Computed values

Compound  System  Method  Remark  Energy of the heaped or upright form less the flat-lying form [eV]
Ir3/Ta(110)  prior to any reaction with the substrate  r2SCAN+rVV10  this method missed its lab check  3.95
5-atom Mn cluster on single-layer hexagonal BN  prior to any reaction with the substrate  r2SCAN+rVV10  this method missed its lab check; the flat form may be barely stable, or a saddle; its magnetic state differs between methods  -1.45
Cu_4 on ML 1T-SnS2  prior to any reaction with the substrate  PBEsol  the same calculation in r2SCAN+rVV10 missed its lab check; rests on an intact structure that is metastable against reacting with the surface; the flat form isn't level  -0.09
Al4/Cu(100)  prior to any reaction with the substrate  PBEsol  the same calculation in r2SCAN+rVV10 missed its lab check; a larger cell may hold a lower, longer shape  1.82
3-atom Rh cluster on α-cristobalite SiO2(101) with 4.9 F per 100 Å²  prior to any reaction with the substrate  PBEsol  the same calculation in r2SCAN+rVV10 missed its lab check; rests on an intact structure that is metastable against reacting with the surface; the flat form isn't level  0.32
Sb_6 cluster on monolayer WSe2  prior to any reaction with the substrate  HSE06+D3(BJ)//r2SCAN+rVV10  the same calculation in r2SCAN+rVV10 missed its lab check; the flat form isn't level  -1.85
a 3-atom Ru cluster on TiN(111), with a full layer of O in the places of the next N  unreacted with the surface  PBEsol  the same calculation in r2SCAN+rVV10 missed its lab check; its magnetic state differs between methods; an idealized termination  0.04
Sn_6 cluster on monolayer MoS2  prior to any reaction with the substrate  PBEsol  the same calculation in r2SCAN+rVV10 missed its lab check  -1.40